First-principles data

formula & symmetry & case & functional & result \\
\hline
HfW$_3$ & P4/mmm & same cell size and shape as HfNb$_3$ & DFT-HSE06 & DOS within ~0.2 eV of E$_F$ 0.877 states/eV per atom; avg. Fermi velocity v$_F$ 5.232 10⁵ m/s \\
ScTi$_5$ & P-62m & - & OFR2 & DOS within ~0.2 eV of E$_F$ 0.951 states/eV per atom \\
hexagonal magnesium diboride & - & shear strain of +4.5% between the [1-100] and [11-20] directions & DFT-r2SCAN & DOS within ~0.2 eV of E$_F$ 0.214 states/eV per atom; avg. Fermi velocity v$_F$ 8.771 10⁵ m/s; ΔE vs. the undeformed cell 11.55 meV/atom; shearing stress (τ) 8.521 GPa \\
SrAu2 & Fd-3m & - & WC & DOS within ~0.2 eV of E$_F$ 0.671 states/eV per atom \\
MoP & Cmcm & - & DFT-r2SCAN & DOS within ~0.2 eV of E$_F$ 0.554 states/eV per atom; avg. Fermi velocity v$_F$ 5.284 10⁵ m/s \\
A15 V$_3$Au & - & - & DFT-r2SCAN & DOS within ~0.2 eV of E$_F$ 1.600 states/eV per atom \\
Ti$_3$STe$_5$ & P3m1 & - & DFT (LDA) & DOS within ~0.2 eV of E$_F$ 0.489 states/eV per atom \\
YTiInGa & F-43m & on the lattice of YScInGa & r2SCAN+D3(BJ) & DOS within ~0.2 eV of E$_F$ 0.616 states/eV per atom; avg. Fermi velocity v$_F$ 4.428 10⁵ m/s; spin polarisation near the Fermi level 30.93 %; largest atomic spin magnetic moment 1.559 Bohr magnetons \\
TaRhCo & P6$_3$/mmc & (0001) biaxial strain, ε = +1.5% & rSCAN & DOS within ~0.2 eV of E$_F$ 0.945 states/eV per atom; ΔE vs. the undeformed cell 10.38 meV/atom; average in-plane stress (tensile positive) 7.968 GPa \\
SrPtSn$_2$Si & I4mm & - & DFT-PBEsol & DOS within ~0.2 eV of E$_F$ 0.278 states/eV per atom; Voigt–Reuss–Hill shear modulus 34.32 GPa; E$_{VRH}$ 90.02 GPa; single-crystal elastic constant C11 120.5 GPa; single-crystal elastic constant C12 49.40 GPa; single-crystal elastic constant C13 63.59 GPa \\
ScWB$_2$ & Amm2 & - & r2SCAN+D3(BJ) & DOS within ~0.2 eV of E$_F$ 0.316 states/eV per atom; avg. Fermi velocity v$_F$ 5.149 10⁵ m/s; ħω_p (directional average) 4.758 eV; orientationally averaged ρλ figure of merit 12.76 10⁻¹⁶ Ω m² \\
Sc$_3$Se$_2$S$_2$ & C2/m & - & DFT-HSE06 & DOS within ~0.2 eV of E$_F$ 0.229 states/eV per atom; Voigt–Reuss–Hill shear modulus 46.30 GPa; E$_{VRH}$ 112.5 GPa; ν$_H$ 0.214; longitudinal wave velocity of the polycrystalline aggregate 5.638 km/s; v$_t$ (polycrystal) 3.399 km/s \\
β-zirconium monosilicide & Cmcm & - & DFT (LDA) & DOS within ~0.2 eV of E$_F$ 0.291 states/eV per atom; avg. Fermi velocity v$_F$ 4.874 10⁵ m/s; ħω_p (directional average) 3.563 eV; orientationally averaged ρλ figure of merit 23.48 10⁻¹⁶ Ω m² \\
CdCo$_2$P$_2$ & I4/mmm & +1.5% (100) biaxial strain, out-of-plane dimension fixed & r2SCAN+SOC & DOS within ~0.2 eV of E$_F$ 0.642 states/eV per atom; ΔE vs. the undeformed cell 6.656 meV/atom; average in-plane stress (tensile positive) 5.138 GPa \\
NbNiCuIn & F-43m & same cell size and shape as HfNiCuIn & rSCAN & DOS within ~0.2 eV of E$_F$ 0.548 states/eV per atom; avg. Fermi velocity v$_F$ 3.730 10⁵ m/s; largest atomic spin magnetic moment 0.000 Bohr magnetons \\
HfZr3C4 & I4/mmm & - & DFT-r2SCAN & DOS within ~0.2 eV of E$_F$ 0.123 states/eV per atom \\
SrCuSbF & P4/nmm & - & DFT-r2SCAN & DOS within ~0.2 eV of E$_F$ 0.237 states/eV per atom \\
Ca$_2$RuIrGaSi & Pmm2 & shear strain of +4.5% between the [010] and [100] directions & DFT-HSE06 & DOS within ~0.2 eV of E$_F$ 0.178 states/eV per atom; ΔE vs. the undeformed cell 10.54 meV/atom; shearing stress (τ) 3.602 GPa \\
Ca$_2$NbO$_4$ & I4/mmm & - & DFT-r2SCAN & DOS within ~0.2 eV of E$_F$ 0.398 states/eV per atom \\
WCu$_2$Ni & I4/mmm & - & DFT (LDA) & DOS within ~0.2 eV of E$_F$ 0.604 states/eV per atom; avg. Fermi velocity v$_F$ 2.889 10⁵ m/s \\
As2Te5 & C2/m & - & rVV10 & DOS within ~0.2 eV of E$_F$ 0.141 states/eV per atom; Voigt–Reuss–Hill shear modulus 13.29 GPa; E$_{VRH}$ 34.39 GPa; ν$_H$ 0.294 \\
Ta$_7$Ir & I4/mmm & - & DFT-r2SCAN & DOS within ~0.2 eV of E$_F$ 0.677 states/eV per atom \\
Nb6IrAl & Pm-3 & - & DFT-PBEsol & DOS within ~0.2 eV of E$_F$ 0.915 states/eV per atom; Voigt–Reuss–Hill shear modulus 94.84 GPa; E$_{VRH}$ 246.4 GPa; single-crystal elastic constant C11 378.5 GPa; single-crystal elastic constant C12 117.5 GPa; single-crystal elastic constant C44 76.46 GPa \\
NbNi$_2$ & I4/mmm & - & MS2 & DOS within ~0.2 eV of E$_F$ 0.510 states/eV per atom; avg. Fermi velocity v$_F$ 3.748 10⁵ m/s \\
LaAg$_2$GeSi & I4mm & (001) biaxial strain, ε = +1.2% & r2SCAN-L & DOS within ~0.2 eV of E$_F$ 0.274 states/eV per atom; ΔE vs. the undeformed cell 2.798 meV/atom; average in-plane stress (tensile positive) 1.556 GPa \\
HfPt$_2$Ga & P6$_3$/mmc & (11-20) biaxial strain, ε = -0.75% & DFT-r2SCAN & DOS within ~0.2 eV of E$_F$ 0.387 states/eV per atom; ΔE vs. the undeformed cell 1.885 meV/atom; average in-plane stress (tensile positive) -2.411 GPa \\
Pb$_2$NH & P-3m1 & - & vdW-DF2 & DOS within ~0.2 eV of E$_F$ 0.202 states/eV per atom; avg. Fermi velocity v$_F$ 5.126 10⁵ m/s; Voigt–Reuss–Hill shear modulus 9.18 GPa; E$_{VRH}$ 25.64 GPa; single-crystal elastic constant C11 68.84 GPa; single-crystal elastic constant C12 46.64 GPa \\
MgZnIn & P-62m & same cell size and shape as MgZnAl & revTPSS & DOS within ~0.2 eV of E$_F$ 0.334 states/eV per atom \\
LaRh2PtB & P4/mmm & - & DFT-HSE06 & DOS within ~0.2 eV of E$_F$ 0.087 states/eV per atom \\
Mg$_2$In & Pmmn & - & mBEEF & DOS within ~0.2 eV of E$_F$ 0.364 states/eV per atom \\
Ag$_2$Cu$_3$In & P-62m & - & DFT-r2SCAN & DOS within ~0.2 eV of E$_F$ 0.289 states/eV per atom; ħω_p (directional average) 7.795 eV; Drude plasma frequency for light polarized in the basal plane 7.147 eV; ħω_p,c 8.950 eV; orientationally averaged ρλ figure of merit 9.550 10⁻¹⁶ Ω m²; resistivity–mean free path product in the basal plane 11.05 10⁻¹⁶ Ω m² \\
TaMo$_4$ & I4/m & - & r2SCAN+SOC & DOS within ~0.2 eV of E$_F$ 0.446 states/eV per atom \\